When PbZrO₃ (Imm2) (nonmagnetic calculation) is calculated with hybrid DFT (HSE06), the calculated direct band gap is 3.85 eV and the mass density is 7.91 g/cm3. As measured, PbZrO3 (Pbam) has a density of 8.3 g/cm³.
When NaBa₃TaO₆ (R3̄c) is calculated with hybrid DFT (HSE06), the calculated direct band gap is 4.93 eV.
We ran hybrid DFT (HSE06) on BaMg2P2 (P-3m1) and found that its calculated direct band gap is 2.49 eV.
We ran hybrid DFT (HSE06) on pyroxene CaCoGe₂O₆ and found that its calculated direct band gap is 3.46 eV, its mass density is 4.69 g/cm3 and its formation energy ΔEcp relative to the most competing phases is -3 meV atom⁻¹.
When Bi₂In₃GaSe₉ (P2₁/m) (nonmagnetic calculation) is calculated with r²SCAN+rVV10, the calculated direct band gap is 1.59 eV.
When Sr₂CaO₃ (P3̄m1) is calculated with r²SCAN+rVV10, the calculated direct band gap is 3.97 eV.
We ran hybrid DFT (HSE06) on La₂NiMnO₆ (P2₁/c) and found that its calculated direct band gap is 3.56 eV, its mass density is 6.99 g/cm3 and its formation energy ΔEcp relative to the most competing phases is -54 meV atom⁻¹.
When DyHfF₇ (P2₁) is calculated with hybrid DFT (HSE06) (remark: 4f levels left out), the calculated direct band gap is 9.21 eV.
When K4HfSe4 (P42/nmc) is calculated with hybrid DFT (HSE06), the calculated direct band gap is 3.68 eV.
We ran hybrid DFT (HSE06) on Bi₂(TeO₃)₃ (P2₁/c) and found that its calculated direct band gap is 4.36 eV, its calculated fundamental gap including spin–orbit effects is 3.93 eV, its mass density is 6.14 g/cm3 and its formation energy ΔEcp relative to the most competing phases is 31 meV atom⁻¹.
We ran r²SCAN+U on VSi2O6 (C2/c) and found that its calculated direct band gap is 1.05 eV.
We ran r²SCAN+rVV10 on ZnIn₃AsSe₄ (P1) and found that its calculated direct band gap is 1.23 eV.
When ordered Hg₀.₇₅Zn₀.₂₅Te (I4̄2m) is calculated with HSEsol, the calculated direct band gap is 0.43 eV, the calculated fundamental gap including spin–orbit effects is 0.13 eV, the mass density is 7.56 g/cm3 and the formation energy ΔEcp relative to the most competing phases is 4 meV atom⁻¹.
When Ga2SnTe (I-42d) is calculated with hybrid DFT (HSE06), the calculated direct band gap is 0.60 eV and the calculated fundamental gap including spin–orbit effects is 0.40 eV.
When CdAl₄As₄Se (R3m) is calculated with hybrid DFT (HSE06), the calculated direct band gap is 2.34 eV, the calculated fundamental gap including spin–orbit effects is 2.13 eV, the mass density is 4.16 g/cm3 and the formation energy ΔEcp relative to the most competing phases is 13 meV atom⁻¹.
When K₂Li₃FeO₄ (P2₁/c) is calculated with r²SCAN+U, the calculated direct band gap is 3.45 eV.
We ran hybrid DFT (HSE06) on BaCu₂SnS₄ (Ama2) and found that its calculated direct band gap is 2.02 eV and its calculated fundamental gap including spin–orbit effects is 2.02 eV. In the lab, BaCu2SnS4 (P31) shows a band gap of 2.05 eV. In the lab, BaCu2SnS4 (trigonal, P31) shows a band gap of 1.96 eV.
When Ag3Hg2In3Te8 (P-4) is calculated with hybrid DFT (HSE06), the calculated direct band gap is 0.68 eV.
We ran hybrid DFT (HSE06) on alpha-NaFeO2-type SrHfN₂ and found that its calculated direct band gap is 1.86 eV and its calculated fundamental gap including spin–orbit effects is 1.13 eV.
When MgTe (F4̄3m) is calculated with hybrid DFT (HSE06), the calculated direct band gap is 3.27 eV. In the lab, MgTe (F-43m) shows a band gap of 3.4 eV (zincblende, direct, low temperature).
When olivine-type Ca₂SnS₄ is calculated with hybrid DFT (HSE06), the calculated direct band gap is 3.45 eV and the calculated fundamental gap including spin–orbit effects is 3.43 eV. In the lab, Ca2SnS4 (orthorhombic) shows a band gap of 2.32 eV.
We ran hybrid DFT (HSE06) on Al4GeC4 (P63mc) and found that its calculated direct band gap is 2.44 eV and its calculated fundamental gap including spin–orbit effects is 1.62 eV.
When CaFeO(AsO₄) (P1̄) is calculated with r²SCAN+U, the calculated direct band gap is 2.38 eV and the calculated fundamental gap including spin–orbit effects is 2.38 eV.
We ran hybrid DFT (HSE06) on LaAsP4 (P21/m) and found that its calculated direct band gap is 1.45 eV and its calculated fundamental gap including spin–orbit effects is 0.61 eV.